Computed values

[BEEF-vdW] Ni₅Ga₂Si [I4/mmm], neutral missing Si atom, 32-atom supercell, referenced to the pure elements (remark: doubtful: it includes the strain energy of another functional's geometry): formation energy = 2.72 eV
[DFT (PBEsol)] CoCl3, neutral Cl vacancy in a sheet, 32-atom cell, Cl-rich (remark: doubtful): formation energy = 2.01 eV
[MACE-MPA-0 (machine-learned potential)] YNbO₄ [P2/c], neutral native Nb interstitial, 24-atom supercell, referenced to the pure elements: formation energy = 3.18 eV
[DFT (PBEsol)] Ta₅Mo₃ [Pmm2], neutral missing Mo atom (next to 4 Mo and 4 Ta), supercell of 32 atoms, under molybdenum-rich conditions: formation energy = 3.81 eV
[DFT (PBEsol)] Li₂TaO₃ [C2/m], neutral missing O atom (site 1 of 2), 36-atom supercell, referenced to the pure elements: formation energy = 6.14 eV
[r²SCAN+D3(BJ)-ATM] KPO2H2 [C2/c], neutral O vacancy, 24-atom cell, from the pure elements: formation energy = 4.33 eV
[SCAN+rVV10] MgCdZn6S8 [P-42m], neutral S vacancy (next to 1 Mg and 3 Zn), 32-atom cell, from the pure elements (remark: doubtful: it includes the strain energy of another functional's geometry): formation energy = 4.33 eV
[HSE06 hybrid DFT] Hf3ZrC4 [Pm-3m], neutral C vacancy (next to 6 Hf), 64-atom cell, from the pure elements (remark: doubtful: it includes the strain energy of another functional's geometry): formation energy = 1.25 eV
[r2SCAN meta-GGA] Ti₃MoSi₄ [Cmc2₁], neutral Ti on the Mo site, 32-atom supercell, referenced to the pure elements: formation energy = -1.17 eV
[SCAN] Ga₂BAs₃ [I4̄m2], neutral Ga on the As site (next to 4 Ga), 54-atom supercell, referenced to the pure elements (remark: doubtful: it includes the strain energy of another functional's geometry): formation energy = 1.68 eV
[r²SCAN+D3(BJ)] Ga3PAsSb [P-4m2], neutral P-on-As antisite, 24-atom cell, from the pure elements (remark: doubtful: it includes the strain energy of another functional's geometry): formation energy = -0.03 eV
[HSE06 hybrid DFT] Rb2As3 [Fmmm], neutral Rb vacancy (10-fold site), 30-atom cell, As-rich (remark: doubtful: it includes the strain energy of another functional's geometry): formation energy = 0.92 eV
[r2SCAN meta-GGA] NaPoSe₂ [I4₁/amd], neutral Se on the Na site, 32-atom supercell, referenced to the pure elements (remark: doubtful): formation energy = 3.99 eV
[r2SCAN meta-GGA] Rb2TlInO4 [P2/m], neutral In vacancy, 32-atom cell, from the pure elements: formation energy = 8.97 eV
[PET-MAD-S 1.6 (machine-learned potential)] Mo2AsP [P-6m2], neutral P vacancy, 36-atom cell, from the pure elements: formation energy = 3.37 eV
[DFT (PBEsol)] Mg₃TaIr₄ [P4/mmm], neutral Mg on the Ta site, 32-atom supercell, referenced to the pure elements: formation energy = 1.99 eV